Calculated properties

C2H6N10O2 [#2], +2% (001) biaxial strain by TASK -> calculated VBM–CBM gap 4.11 eV
K3AuSn4 [#59], external pressure of 1 GPa by hybrid DFT (HSE06) -> calculated VBM–CBM gap 0.88 eV